[DFT-HSE06] Ti4Nb2Mo, thin (001)-oriented layer, about 12 Å thick ({11-20} on the underlying hexagonal axes), with Cr for the outermost Nb: theoretical band gap = 0.00 eV
[DFT-PBEsol] orthorhombic MgZn4Se4Te in Imm2, (010) slab, 8.2 Å film: theoretical band gap = 1.68 eV
[HSE12s] monoclinic YCu4Ga8 in C2/m, neutral vacancy on the copper sublattice (V_Cu), 26-atom cell: density of states within about 0.4 eV of the Fermi level = 0.251 states/eV per atom
[DFT-r2SCAN] Rh3Co7 in Cm, Pt substituting for Rh (next to 10 Co and 2 Rh), 1 in 9: lattice constant a = 4.470 Å, lattice constant b = 12.97 Å, lattice constant c = 4.106 Å, mean distance from the doped site to its 12 nearest neighbours = 2.579 Å, change in volume per atom = 0.415 %
[DFT-PBEsol] FeSi-type PtAl, platinum-site manganese (Mn_Pt), 3.12% Mn (remark: doubtful): net spin moment of the cell = 3.758 μB
[r²SCAN+rVV10] NbWS3Te in Pmm2, Ga substituting for W (10-fold site), 1 in 4: lattice constant a = 3.309 Å, lattice constant b = 13.53 Å, lattice constant c = 5.641 Å, mean distance from the doped site to its 2 nearest neighbours = 2.360 Å, change in volume per atom = 0.896 %
[AM05] tetragonal RuPtNi2Al2 in P4mm, neutral aluminum-on-nickel antisite (Al_Ni) (13-fold site), 24-atom cell: density of states within about 0.4 eV of the Fermi level = 0.772 states/eV per atom
[DFT-HSE06] cubic Rb2ZrBr6 in Fm-3m, (111) slab, 12.3 Å film: electron affinity = 3.14 eV
[DFT-PBEsol] monoclinic Al6P5Sb in C2, (100) slab, 11.8 Å film: theoretical smallest direct gap = 0.779 eV
[MVS] tetragonal Cd2SnGeP4 in I-4, tin-site lead (Pb_Sn), 1 in 4: theoretical widest gap near the Fermi level = 1.519 eV, theoretical gap between filled and empty levels = 1.519 eV
[BEEF-vdW] orthorhombic Al4In2PSb5 in Aem2 (remark: doubtful: it includes the strain energy of another functional's geometry): formation energy = -0.16 eV per atom
[DFT-r2SCAN] hexagonal Sc3C2Sb in P63/mmc (remark: doubtful: the average over energy may be far from the value at the Fermi level itself, and can even change the other way): density of states within about 0.4 eV of the Fermi level = 0.527 states/eV per atom